We ran r²SCAN+rVV10 on Cd₄Ag₂PtPd in No. 123 and found that its crystal density is 11.49 g/cm³, its E_coh per atom is 3.04 eV atom⁻¹ and its Fermi-level density of states is 0.307 per eV per atom.
We ran r²SCAN on NiGd₃Si₂ in No. 62 and found that its crystal density is 7.25 g/cm³, its energy relative to competing phases is -29 meV per atom, its E_coh per atom is 5.10 eV atom⁻¹ and its Fermi-level density of states is 0.45 per eV per atom. Experimentally, NiGd3Si2 (Pnma) has a density of 7.27 g/cm³ (X-ray density, X-ray diffraction).
When MnLi₂KF₆ in No. 148 is calculated with r²SCAN+U, the crystal density is 3.03 g/cm³ and the energy relative to competing phases is 72 meV per atom.
When Sc₂SrO₄ in No. 63 is calculated with r²SCAN, the crystal density is 4.56 g/cm³, the energy relative to competing phases is 31 meV per atom and the E_coh per atom is 6.65 eV atom⁻¹. Experimentally, Sc2SrO4 (Pnma) has a density of 4.59 g/cm³.
When CaEuSi2P4 in I-4 is calculated with r²SCAN+rVV10, the crystal density is 3.60 g/cm³ and the E_coh per atom is 4.37 eV atom⁻¹.
We ran GGA-PBE on TiLi₂N₂ in No. 164 and found that its crystal density is 3.35 g/cm³ and its E_coh per atom is 4.86 eV atom⁻¹.
When AgI in P63/mmc is calculated with r²SCAN+rVV10, the crystal density is 6.89 g/cm³ and the E_coh per atom is 2.56 eV atom⁻¹. In experiments on AgI (iodyrite (hexagonal), P63mc), the density is 5.6 g/cm³. In experiments on AgI (phase not stated), the cohesive energy is 453.23 kJ/mol, or 2.3487 eV per atom (enthalpy of atomisation at 298.15 K).
When BeCrF5 in C2 is calculated with r²SCAN+U, the crystal density is 2.92 g/cm³ and the energy relative to competing phases is 14 meV per atom.
We ran r²SCAN on RhSi in No. 123 and found that its crystal density is 8.48 g/cm³, its E_coh per atom is 5.58 eV atom⁻¹ and its Fermi-level density of states is 0.58 per eV per atom. Measurements on RhSi (B20, P213) find a density of 8.5 g/cm³ (X-ray density).
When CuBO₃ in No. 167 is calculated with r²SCAN, the crystal density is 4.79 g/cm³, the energy relative to competing phases is 95 meV per atom and the E_coh per atom is 5.25 eV atom⁻¹.
When LiV3O6 in P21/c is calculated with r²SCAN, the crystal density is 4.57 g/cm³, the energy relative to competing phases is 46 meV per atom, the E_coh per atom is 5.86 eV atom⁻¹ and the Fermi-level density of states is 0.16 per eV per atom.
We ran r²SCAN+rVV10 on K2Pb2S3 in I213 and found that its crystal density is 4.68 g/cm³ and its E_coh per atom is 3.42 eV atom⁻¹.
We ran r²SCAN+rVV10 on orthorhombic perovskite MnLaO₃ and found that its crystal density is 6.75 g/cm³, its E_coh per atom is 6.33 eV atom⁻¹ and its Fermi-level density of states is 0.10 per eV per atom. As measured, it has a density of 6.89 g/cm³ (pseudocubic distorted perovskite, calculated from crystal structure) and a cohesive energy of 6.084 eV per atom (perovskite).
We ran r²SCAN on La5Pb3Se in P63/mcm and found that its crystal density is 7.83 g/cm³, its energy relative to competing phases is -13 meV per atom, its E_coh per atom is 4.58 eV atom⁻¹ and its Fermi-level density of states is 0.47 per eV per atom.
We ran r²SCAN+U on InNiF₆ in No. 5 and found that its crystal density is 4.97 g/cm³ and its energy relative to competing phases is 36 meV per atom.
When CsTiCl3 in P-6m2 is calculated with GGA-PBE, the crystal density is 3.30 g/cm³, the energy relative to competing phases is 17 meV per atom and the E_coh per atom is 3.81 eV atom⁻¹.
When α-PdCl₂ is calculated with r²SCAN+rVV10, the crystal density is 4.38 g/cm³, the energy relative to competing phases is 36 meV per atom and the E_coh per atom is 3.03 eV atom⁻¹. When it is measured, the density is 4 g/cm³ (rhombic). When PdCl2 (phase not stated) is measured, the cohesive energy is 2.83 eV per atom (heats of formation).
We ran r²SCAN on MgTa2Ni9 in R-3m and found that its crystal density is 10.68 g/cm³, its E_coh per atom is 5.22 eV atom⁻¹ and its Fermi-level density of states is 0.255 per eV per atom.
We ran r²SCAN on YEuN₂ in No. 129 and found that its crystal density is 7.29 g/cm³, its energy relative to competing phases is 17 meV per atom, its E_coh per atom is 5.48 eV atom⁻¹ and its Fermi-level density of states is 0.77 per eV per atom.
We ran GGA-PBE on Mn₂MgF₆ in No. 12 and found that its crystal density is 3.57 g/cm³, its energy relative to competing phases is 11 meV per atom and its E_coh per atom is 4.52 eV atom⁻¹.
We ran r²SCAN on Mn₄BaGeSe₃ in No. 38 and found that its crystal density is 4.31 g/cm³ and its E_coh per atom is 3.62 eV atom⁻¹.
We ran r²SCAN on Mn₄Cu₃LaO₁₂ in No. 204 and found that its crystal density is 6.34 g/cm³, its energy relative to competing phases is -4 meV per atom, its E_coh per atom is 5.04 eV atom⁻¹ and its Fermi-level density of states is 0.20 per eV per atom.
We ran r²SCAN on Bi₆Mn₅Lu in No. 166 and found that its crystal density is 9.29 g/cm³, its energy relative to competing phases is 42 meV per atom, its E_coh per atom is 3.00 eV atom⁻¹ and its Fermi-level density of states is 0.29 per eV per atom.
When Mg₄KAs₃ in No. 123 is calculated with r²SCAN+rVV10, the crystal density is 2.99 g/cm³ and the E_coh per atom is 2.95 eV atom⁻¹.